Computed values

* monoclinic Cu2B2Se3S (space group C2, monoclinic): r2SCAN Cu 3d orbital occupancy per atom 9.8, band center ε_3d − E_VBM of occupied Cu states -2.22 eV, B 2p orbital occupancy per atom 2.3, Se 4p orbital occupancy per atom 4.4, band center ε_4p − E_VBM of occupied Se states -4.46 eV, S 3p orbital occupancy per atom 4.4